DFT results

* Cs (caesium) in Fm-3m: r2SCAN + Boltzmann transport with electron-phonon scattering (remark: this method missed its lab check on Hall coefficients for a constant mean free path) ordinary low-field Hall coefficient RH at 295 K (negative for electrons) -7.61 ×10⁻¹⁰ m³/C, lattice-scattering-limited Hall mobility at 295 K 120 cm²/Vs
* gas-phase dissociative electron attachment e⁻ + GaH2(OtBu) → GaH(OtBu) + H⁻: B2GP-PLYP-D3(BJ)//ωB97X-D3(BJ) (remark: not checked against measurements) minimum energy thermochemically required for the reaction at 0 K 2.76 eV
* indium gallium oxide (amorphous, 1 In per 1 Ga), O atom (neighbours Ga at 1.86 Å (which has 3 O), Ga at 1.94 Å (5 O), In at 2.07 Å (7 O); 3.32 Å from the defect) at an O vacancy (charge 0; the missing O was bonded to 1 In and 2 Ga; nearest metals Ga at 1.6 Å, In at 1.6 Å, Ga at 2.7 Å, Ga at 3.0 Å and In at 3.2 Å): HSE06 ΔSCF on r2SCAN geometries (remark: not checked against measurements; a learned potential made the glass) O 1s BE shift vs. mean O BE of the defect-free film -0.94 eV
* rhombohedral LaAlO3 in R-3c, C migration by the interstitial mechanism, path: the lowest for long-range travel within one plane, charge +4: HSE06 (remark: rough, as the host's stress is far from linear; a rival form or path lies close; depends on the cell's size; not checked against measurements) ΔVm (> 0 if the migration barrier rises under compression) 3.6 Å^3, rate of change of the diffusion barrier with equibiaxial tensile strain in the (001) plane 156 meV/%, smallest signed change in migration barrier per unit tensile strain over all orientations, uniaxial stress along [100] -56 meV/%, largest (most positive) strain coefficient of the migration energy among orientations, under uniaxial tension along [100] 162 meV/%
* Si(100)-(2×1), with one H on each dimer atom, band of the symmetric C-H stretch of CH3 bonded to Si (3 modes per cell) at the reacting site after the step Si-H* + SiMe3Cl → Si-SiMe3* + HCl, 1.2 nm² cell: PBEsol (remark: not checked against measurements; the product may have lower forms) surface-normal component of the infrared intensity per cell 6.5 km/mol
* C in Fd-3m, interstitial As, charge +2, 1 unpaired electron, no free-carrier scattering, 1e20 defects/cm³: PBEsol (partly with r2SCAN force constants) + T-matrix and Boltzmann transport (remark: the same calculation in r2SCAN missed its lab check on dopants that give free carriers; leaves out scattering by the defect's spin or reorientation; from a small supercell, whose images affect the defect strongly) average rate of phonon scattering by defects at 4 THz from bond-stiffness changes alone 1.2 ns⁻¹, average rate of phonon scattering by defects at 6 THz from bond-stiffness changes alone 7.9 ns⁻¹, average rate of phonon scattering by defects at 8 THz from bond-stiffness changes alone 43 ns⁻¹, average rate of phonon scattering by defects at 12 THz from bond-stiffness changes alone 240 ns⁻¹, average rate of phonon scattering by defects at 16 THz from bond-stiffness changes alone 190 ns⁻¹, average rate of phonon scattering by defects at 24 THz from bond-stiffness changes alone 140 ns⁻¹
* amorphous In-Ga-Zn-O (In:Ga:Zn = 10:1:1), O atom (bonded to 4 In at 2.15 to 2.32 Å), no defects, quench #4: HSE06 on r2SCAN geometries (remark: such values missed their lab check; a learned potential made the glass) ¹⁷O quadrupolar coupling constant C_Q 4.89 MHz
* m-hafnium dioxide, Ni_Hf center, charge +1, spin 1/2, about C1 symmetry, nucleus: O with 1 Ni at 1.95 Å and 2 Hf at 2.37 to 2.40 Å, with the most spin: HSE06 (remark: a lower, rearranged state exists; the ground state is unsure) Fermi contact hyperfine coupling a_iso of ¹⁷O -58.1 MHz, b(¹⁷O) in A∥ = a + 2b -131 MHz, electric quadrupole interaction constant eQV_zz/h of O-17 -13.2 MHz, EFG asymmetry parameter η 0.78, local spin population from Voronoi analysis 0.921 electrons, spin-up minus spin-down s occupation in the atom's PAW sphere 0.014 electrons
* low quartz (silicon dioxide), V_O–C_Si center, charge +1, spin 1/2, about C1 symmetry, nucleus: O with 2 Si at 1.62 Å, 1.62 Å from the atom with the most spin, the lower in isotropic coupling's size of 2 such: HSE06 (remark: this charge is never the stable one) Fermi contact hyperfine coupling a_iso of ¹⁷O -87.5 MHz, b(¹⁷O) in A∥ = a + 2b -7.20 MHz, electric quadrupole interaction constant eQV_zz/h of O-17 -5.46 MHz, EFG asymmetry parameter η 0.20, local spin population from Voronoi analysis 0.053 electrons, spin-up minus spin-down s occupation in the atom's PAW sphere 0.010 electrons
* isolated neutral Y–Ba atom pair, lowest-energy electronic state found: scalar-relativistic r2SCAN highest occupied molecular orbital energy at a separation of 1.4 Å -3.67 eV, highest occupied molecular orbital energy at a separation of 1.5 Å -3.38 eV, highest occupied molecular orbital energy at a separation of 1.6 Å -3.26 eV, highest occupied molecular orbital energy at a separation of 1.8 Å -2.77 eV, highest occupied molecular orbital energy at a separation of 2 Å -2.43 eV, highest occupied molecular orbital energy at a separation of 2.2 Å -2.33 eV
* [Ni(C9H6NO)(H2O)4]⁺ in aqueous solution, octahedral, triplet, ligand bound by 1 phenolic O and 1 ring N; ligand, in any protonation state: 8-hydroxyquinolinate: ωB97M-V/SMD//B3LYP-D4 with no outer waters energy of the highest occupied molecular orbital -7.661 eV, lowest unoccupied molecular orbital (LUMO) energy (state may be diffuse) 0.218 eV, solvation free energy (continuum model) -294.5 kJ/mol, dipole moment relative to the centre of mass 11.61 D
* hydroxylated α-Al2O3(0001) termination with 15.3 μ-OH/nm², surface O atom (bonded to H and 2 Al, and to Ru of the adsorbate; donating 2 H bonds to O; 0.1 Å above the adsorbate-free surface's top heavy atom) beside the adsorbed product of the step Ru(chd)(CO)3 → Ru(chd)(CO)2* + CO (chd = 1,3-cyclohexadiene), 0.73 nm⁻² coverage: r2SCAN ΔSCF on r2SCAN+rVV10 geometries (remark: its lab check passed, but had no case like this; the product may have lower forms) BE(O 1s) relative to E_vac of the surface prior to adsorption (single-line experimental calibration) 535.61 eV, EB(O 1s) − EB(substrate O 1s) 1.37 eV, initial-state term of ΔEB(O 1s) relative to the substrate line 1.25 eV, ΔBE_final(O 1s) vs. substrate peak 0.12 eV
* a shorted capacitor of wurtzite Al0.67Sc0.33N (0001) between Ta(111) electrodes, 8 cation planes thick, ordered alloy with zigzag chains of the rarer cation, bcc Ta strained to fit the film, single domain, planes counted from the interface that the polarization points away from: r2SCAN+rVV10 (remark: not checked against measurements; the electrode is strained by up to 5.3%; an electrode reconstructed; an interface reacted) layer-resolved density of states at EF for cation layer 7 0.012 per eV per cation, layer-resolved density of states at EF for cation layer 8 0.074 per eV per cation
* aqueous conversion of [Ce(C2O4)(OH)(H2O)4] (distorted capped trigonal prismatic, doublet, ligand bound by 2 carboxyl O) to [Ce(C2O4)(OH)(H2O)5] (dodecahedral, doublet, ligand bound by 2 carboxyl O), balanced by liquid water; ligand, in any protonation state: oxalate: r2SCAN-D4/SMD//B3LYP-D4 with no outer waters (remark: not checked against measurements; a structure keeps a stray imaginary mode; Ce's f orbital was held fixed, which can move it by several kJ/mol) standard Gibbs free energy change at 25 °C 5.5 kJ/mol
* adsorbate-free W(110), surface W atom (bonded to 10 W, and to C and Pt of the adsorbate; 0.1 Å above the adsorbate-free surface's top heavy atom) beside reacted Pt(MeCp)Me3 (split into C8H13Pt (on W) and CH3 (on W)), 0.88 nm⁻² coverage: RPBE ΔSCF on r2SCAN+rVV10 geometries (remark: its lab check passed, but had no case like this; other products may be lower) Fermi-referenced W 4f7/2 XPS binding energy calibrated to a single measured peak 31.44 eV, EB(W 4f7/2) − EB(substrate W 4f7/2) 0.05 eV
* reaction Ti(Cp)* + H* → Ti* + CpH* on Al-terminated γ-TiAl(110): optB88-vdW//rev-vdW-DF2 (remark: this method puts whole depositions too far uphill) energy change of the surface reaction, each species adsorbed on its own 2.67 eV